WC predicts that Sr<sub>2</sub>SiPtO<sub>6</sub> (I4/m, no. 87) has a volume of 11 Å³ per atom.
r²SCAN gives PtCo<sub>3</sub> (I4/mmm, no. 139) (uniaxial strain ∥ [001]: -4.5%, transverse dimensions constant) a density of states within about 0.2 eV of the Fermi level of 0.894 states/eV per atom, a spin polarisation near the Fermi level of -72.09 % and a largest spin moment on one atom of 1.917 μB.
PET-MAD-S 1.6 (machine-learned potential) predicts that Au<sub>4</sub>NbMg<sub>3</sub> (P4/mmm, no. 123) has a shear modulus (Hill average) of 31.64 GPa, a Young's modulus (Hill average) of 85.31 GPa, an elastic constant C11 of 117.6 GPa, an elastic constant C12 of 68.57 GPa, an elastic constant C13 of 91.32 GPa and an elastic constant C33 of 113.5 GPa.
GGA-PBEsol gives ZrCdSi<sub>2</sub>O<sub>7</sub> (C2, no. 5) (-1.5% uniaxial strain parallel to [100]) a calculated band gap of 3.7 eV.
HSE predicts that CoRhMnSi (F-43m, no. 216) ((001) in-plane biaxial strain of -2%) has a density of states within about 0.2 eV of the Fermi level of 0.209 states/eV per atom, a spin polarisation near the Fermi level of 69.48 % and a largest spin moment on one atom of 3.750 μB.
optB88-vdW predicts that ordered Sn<sub>0.8</sub>Ge<sub>0.2</sub>Te (R-3m, no. 166) (remark: doubtful: it includes the strain energy of another functional's geometry) has a formation energy of -0.3 eV per atom.
r²SCAN predicts that Co<sub>3</sub>CePu<sub>4</sub> (I4/mcm, no. 140) (remark: doubtful) has a formation energy of -0.1 eV per atom.
GGA-PBEsol gives Co3Ni4 (R3) (+3% shear strain between [1-100] and [0001]) a mean distance to the nearest neighbour of 2.409 Å, a shortest distance from Ni to its first shell of neighbours of 2.404 Å and a longest distance from Ni to its first shell of neighbours of 2.485 Å.
r2SCAN+D3(BJ) gives C3H8ClNO4 (P21/c) a mean electron effective mass of 1.21 electron masses.
PET-MAD-S 1.6 (machine-learned potential) predicts that ordered Cd<sub>0.625</sub>Zn<sub>0.375</sub>Se<sub>0.75</sub>Te<sub>0.25</sub> (R3m, no. 160) has a bulk modulus of 48 GPa.
AM05 predicts that Pt5NiGeSi2 (I-4m2) (remark: doubtful: it includes the strain energy of another functional's geometry) has a formation energy of -0.6 eV per atom.
GGA-PBEsol gives Ga<sub>3</sub>Pu (Pm-3m, no. 221) a longitudinal speed of sound in a polycrystal of 4.061 km/s, a transverse speed of sound in a polycrystal of 2.439 km/s and an elastic Debye temperature of 304.0 K.